Formula  Space group  System  Theory  Remark  Result
ordered Ta0.75Nb0.25S2  Pmm2, #25  +0.5% isotropic strain within the (010) plane  PBE+D3(BJ)  -  longest Ta bond length in the first coordination shell 2.479 angstrom; εzz (z normal to the (010) plane) -0.201 %
Fe3CoPtNi intermetallic  P3m1, #156  -  r2SCAN meta-GGA  -  total magnetic moment per atom 1.83 Bohr magnetons per atom
AgCu2AuSn2 intermetallic  I4mm, #107  -1% isotropic strain within the (100) plane  PET-MAD-S 1.6 (machine-learned potential)  -  total energy per atom referenced to zero strain 1.416 meV per atom; average in-plane stress (σxx + σyy)/2 (tensile > 0) -1.309 GPa
rhenium silver chloride ReAg2Cl6  R-3, #148  -2.4% isotropic strain within the (0001) plane  rev-vdW-DF2  -  εzz (z normal to the (0001) plane) 2.464 %
lithium silver fluoride LiAgF4  P21/c, #14  -  DFT (PBEsol)  doubtful  conduction-band effective mass 3.41 mₑ
strontium scandium rhenium oxide Sr2ScReO6  Fm-3m, #225  -  r2SCAN meta-GGA  doubtful  spin polarisation of the electronic states near the Fermi level 99.13 %; highest spin moment of any atom 1.555 μB
BN  P-6m2  +1.5% biaxial strain in the (0001) plane  r2SCAN+rVV10  -  lowest optical phonon frequency at Γ (imaginary shown as negative) 57.14 cm^-1
cubic AlLaO3  -  +3% [110] uniaxial strain  r2SCAN meta-GGA  -  orientationally averaged effective hole mass (harmonic average) 0.947 mₑ; total energy per atom referenced to zero strain 10.45 meV per atom; longitudinal stress in uniaxial tension (+) or compression (−) 10.07 GPa